Calculated properties

At the transition-state theory on rev-vdW-DF2//r²SCAN+rVV10 (no better than guessing on published processes) level, the initial uptake of tricarbonyl(2,3-dimethylbutadiene)ruthenium after the inhibitor butylphosphonic acid (100 Pa; a layer with a one-molecule gap in each cell wherever it stays) on bare Ru(0001) versus amorphous SiO2 with 4.1 OH per nm² (precursor at 10 Pa) (remark: this method missed its lab check on sticking probabilities; first steps on ideal surfaces, not a film's selectivity; one patch of a glass that a learned potential made; the slab has a lower form; this approach missed its lab check on selectivity; uptake on Ru(0001) is rough; uptake on SiO2 may be too high) shows a log10 of the uptake rate on Ru(0001) over that on SiO2 (150 °C) of -22.1 and a log10 of the uptake rate on Ru(0001) over that on SiO2 (250 °C) of -18.2.